{"formula": "CaS₄SrY₂", "sg": "#10", "xc": "r2SCAN", "states at the Fermi level per eV per atom of its element (Sr 4d)": 0.33, "states at the Fermi level per eV per atom of its element (Ca 3d)": 0.27, "states at the Fermi level per eV per atom of its element (Y 4d)": 0.86, "states at the Fermi level per eV per atom of its element (S 3p)": 0.058}